PBEsol on rescaled r²SCAN geometries predicts that an unsupported 0.94-nm-thick nanosheet with (111) faces, made of scandium trialuminide (Pm$\bar{3}$m) (conduction along [1$\bar{2}$1] at 300 K, 4 atomic planes thick) (remark: not checked against measurements) has a ratio to the bulk's conductivity (at the same constant relaxation time) of 0.372.